Within DFT-LDA, ZrPt₂SSe₅ [P3m1] (remark: doubtful: it includes the strain energy of another functional's geometry) is found to have a ΔEf of -0.72 eV atom⁻¹.